Calculated properties

At the DD-PBE0 on HSE06 geometries level, the Y_{Ge}–Si_{Ge} pair in α-quartz germanium oxide (P3121) (spin-1/2 center with charge 0 and roughly C1 symmetry) (remark: a lower, rearranged state exists) shows a sum of Ge atomic spin populations of -0.01 electrons, a sum of O atomic spin populations of 1.01 electrons, a sum of Si atomic spin populations of 0.00 electrons and a sum of Y atomic spin populations of -0.01 electrons.